Computed values

rock-salt LuS (space group Fm-3m) by PBEsol => Allen–Dynes logarithmic average frequency 11.5 meV, clean-limit London penetration depth 35 nm, intrinsic coherence length ξ0 257 nm, Fermi-surface variation of the superconducting energy gap Δ 54 %, product λ⟨ω²⟩ of EPC constant and mean square phonon frequency 199 meV²
ThBi₂ (space group P4/nmm) by PBEsol => Allen–Dynes logarithmic average frequency 8.8 meV, product λ⟨ω²⟩ of EPC constant and mean square phonon frequency 28 meV²
NbO (space group Pm-3m) by PBEsol => Allen–Dynes logarithmic average frequency 26.7 meV, clean-limit London penetration depth 43 nm, intrinsic coherence length ξ0 401 nm, Fermi-surface variation of the superconducting energy gap Δ 96 %, product λ⟨ω²⟩ of EPC constant and mean square phonon frequency 500 meV²
BaLaCu₂Sb₂ (space group P-3m1) by PBEsol => Allen–Dynes logarithmic average frequency 10.1 meV, clean-limit London penetration depth 103 nm, intrinsic coherence length ξ0 2297 nm, product λ⟨ω²⟩ of EPC constant and mean square phonon frequency 47 meV²
CaLa3P2Te2 (space group R-3m) by PBEsol => Allen–Dynes logarithmic average frequency 17.4 meV, product λ⟨ω²⟩ of EPC constant and mean square phonon frequency 58 meV²
Ba3SrSn3Si (space group Amm2) by PBEsol => Allen–Dynes logarithmic average frequency 9.2 meV, product λ⟨ω²⟩ of EPC constant and mean square phonon frequency 33 meV²
LaIrAlSi (space group Cmcm) by PBEsol => Allen–Dynes logarithmic average frequency 10.9 meV, clean-limit London penetration depth 59 nm, intrinsic coherence length ξ0 96 nm, Fermi-surface variation of the superconducting energy gap Δ 33 %, product λ⟨ω²⟩ of EPC constant and mean square phonon frequency 226 meV²
Th₂Cu (space group I4/mcm) by PBEsol => Allen–Dynes logarithmic average frequency 8.4 meV, clean-limit London penetration depth 60 nm, intrinsic coherence length ξ0 96 nm, Fermi-surface variation of the superconducting energy gap Δ 23 %, product λ⟨ω²⟩ of EPC constant and mean square phonon frequency 69 meV²
LiGe (space group P4/mmm) by PBEsol => Allen–Dynes logarithmic average frequency 15.9 meV, clean-limit London penetration depth 27 nm, intrinsic coherence length ξ0 294 nm, Fermi-surface variation of the superconducting energy gap Δ 52 %, product λ⟨ω²⟩ of EPC constant and mean square phonon frequency 255 meV²
Li2AgB (space group P-3m1) by PBEsol => Allen–Dynes logarithmic average frequency 23.8 meV, product λ⟨ω²⟩ of EPC constant and mean square phonon frequency 711 meV²
LiPd₂H (space group I4/mmm) by PBEsol => Allen–Dynes logarithmic average frequency 21.5 meV, product λ⟨ω²⟩ of EPC constant and mean square phonon frequency 553 meV²
CaYMg₂ (space group Fm-3m) by PBEsol => Allen–Dynes logarithmic average frequency 14.3 meV, product λ⟨ω²⟩ of EPC constant and mean square phonon frequency 101 meV²